With GGA-PBEsol, we obtain for Ag3CdMg2 (P-3m1, trigonal) (remark: doubtful: it includes the strain energy of another functional's geometry) an enthalpy of mixing ΔH_mix from the Pm-3m end members MgAg and CdAg of -18.18 meV/atom.